compound; symmetry; system; method; result
MoVS4; -; two-dimensional structure, uniaxial strain of -1.6% in the sheet plane, transverse to the shortest primitive vector; PBEsol; lateral strain ε_lat (in-plane) 0.417 %
trigonal C5Si; P3m1; -1.5% biaxial strain parallel to (0001); PBEsol; "mh* (harmonic average over directions) 0.534 m_e; E_strain 8.560 meV per atom; average in-plane stress (σxx + σyy)/2 (tensile > 0) -12.85 GPa"